First-principles data

r2SCAN+rVV10 gives Cs2BaSrBi2 (P21/m) a density of 5.31 g/cm³, an energy above competing phases of 4 meV/atom and a cohesive energy of 2.72 eV/atom.
GGA-PBE gives tetragonal BiCaRb (P4/nmm, No. 129) a density of 4.23 g/cm³, an energy above competing phases of -88 meV/atom and a cohesive energy of 2.45 eV/atom.